Compound, Symmetry, Case, Functional, Result
TiTaV2O6, "R3, rhombohedral", -, r²SCAN, electron spin polarization in an energy window around E_F -23.24 %; maximum local spin moment 2.157 μ_B
LaCrF6, Fm-3m, "(001) surface, 12.6 Å film", HSE06, CBM depth below vacuum 3.31 eV